Computed values

Q: What does r2SCAN+rVV10 give for a rearranged configuration of clean monoclinic HfO₂(001) after HBr adsorption at 2.8 molecules/nm² (A = 1.05 nm² per surface cell) (remark: from a provisional projection)?
A: The ICOHP(H-O), mean for added H bonded to 1 O is -9.06 eV and the average covalent bond order ICOBI between H and O for newly added H bonded to 1 O is 0.72.